We ran AM05 on cubic Ti₂NbAu (Fm3̄m) and found that its volume is 16.2 A^3/atom. When trigonal ordered HgS₀.₂₅Se₀.₇₅ (P3m1) is calculated with GGA-PBEsol (remark: doubtful: two programs disagree under PBEsol), the volume is 28.0 A^3/atom. We ran GGA-PBEsol on monoclinic Fe₂GaC (C2/m) (remark: not the ground state; doubtful: it relaxed to a cell whose proportions differ from the given one's by over 8%) and found that its volume is 10.3 A^3/atom. We ran r2SCAN meta-GGA on InGaAl2N3P (Pm) and found that its volume is 13.9 A^3/atom. When orthorhombic MgCd₂S₃ (Immm) is calculated with PET-OMat-S (machine-learned potential), the volume is 19.9 A^3/atom. When tetragonal RuRh₂Pt (I4̄m2) (ε_[001] = +1.5%, uniaxial) is calculated with HSE06 hybrid DFT, the volume is 13.9 A^3/atom. When 2H-tin disulfide ((0001) plane strained biaxially by -1.5%) is calculated with PET-MAD-S 1.6+D3(BJ) (machine-learned potential), the volume is 22.4 A^3/atom. When CdGe3C2 (P3m1) (at 5 GPa) is calculated with HISS, the volume is 15.7 A^3/atom.